Computed values

| Formula | Space group | System | lab value | Theory | Remark | Result |
|---|---|---|---|---|---|---|
| delta-TiN | - | -1.5% axial strain in the [001] direction | unstrained TiN (face-centred cubic, Fm-3m): density 5.4 g/cm³ (298 K) | DFT (PBEsol) | - | density 5.576 g/cm³; mean distance to the nearest neighbour 2.072 Å; shortest distance from Ti to its first shell of neighbours 2.072 Å; longest distance from Ti to its first shell of neighbours 2.109 Å; mean transverse strain 0.273 % |
| Al4NSb3 | Amm2, orthorhombic | - | - | DFT-LDA | - | density 4.460 g/cm³; mean distance to the nearest neighbour 2.269 Å; lattice constant a 3.969 Å; lattice constant b 8.246 Å; lattice constant c 11.09 Å |
| TaHf2 | Fd-3m, cubic | - | - | DFT (PBE) | - | density 14.10 g/cm³; mean distance to the nearest neighbour 2.981 Å; lattice constant a 7.972 Å; mean distance from the Hf site to its 6 nearest neighbours 2.819 Å |
| alpha-quartz SiO2 | - | - | density 2.65 g/cm³ (α-quartz (low quartz)), a = 4.91, c = 5.371 Å (α-quartz, natural mineral, XRD Rietveld) | DFT (PBEsol) | - | density 2.595 g/cm³; mean distance to the nearest neighbour 1.621 Å; lattice constant a 4.947 Å; lattice constant c 5.441 Å; shortest distance from Si to another atom 1.621 Å |
| CoRu | Pm-3m, cubic | - | - | DFT (PBEsol) | - | density 11.08 g/cm³; mean distance to the nearest neighbour 2.497 Å; lattice constant a 2.884 Å; mean distance from the Ru site to its 8 nearest neighbours 2.497 Å |
| BaTlSiH | P3m1, trigonal | - | - | DFT (PBEsol) | - | density 6.649 g/cm³; mean distance to the nearest neighbour 2.369 Å; lattice constant a 4.516 Å; lattice constant c 5.244 Å |
| YGa2AlN4 | I-4m2, tetragonal | - | - | r2SCAN meta-GGA | - | density 5.985 g/cm³; mean distance to the nearest neighbour 2.031 Å; lattice constant a 4.543 Å; lattice constant c 8.370 Å; mean distance from the Ga site to its 6 nearest neighbours 2.201 Å |
| Mg5ZnSe6 | R3, rhombohedral | - | - | DFT (PBE) | - | density 3.468 g/cm³; mean distance to the nearest neighbour 2.547 Å; lattice constant a 7.313 Å; lattice constant c 20.50 Å; mean distance from the Se site to its 4 nearest neighbours 2.578 Å |
| B6Al2P7As | P3m1, trigonal | - | - | r2SCAN meta-GGA | - | density 3.086 g/cm³; mean distance to the nearest neighbour 2.034 Å; lattice constant a 3.337 Å; lattice constant c 22.91 Å; mean distance from the B site to its 4 nearest neighbours 2.022 Å |
| PbCd3S4 | R3m | - | - | DFT (PBEsol) | - | density 5.187 g/cm³; mean distance to the nearest neighbour 2.560 Å; lattice constant a 4.158 Å; lattice constant c 43.15 Å; mean distance from the S site to its first shell of neighbours 2.579 Å |
| TaWSe4 | P-3m1, trigonal | - | W0.50Ta0.50Se2 (alloy, CdCl2 type, R-3m): density 8.999 g/cm³ (powder, X-ray density) | PBE+D3(BJ) | - | density 9.151 g/cm³; mean distance to the nearest neighbour 2.564 Å; lattice constant a 3.351 Å; lattice constant c 25.41 Å; mean distance from the W site to its 6 nearest neighbours 2.547 Å |
| ordered Ge0.5Si0.5CrS3 | R3, rhombohedral | - | - | rVV10 | not the ground state | density 3.366 g/cm³; mean distance to the nearest neighbour 2.272 Å; lattice constant a 6.050 Å; lattice constant c 18.54 Å; mean distance from the S site to its 3 nearest neighbours 2.390 Å |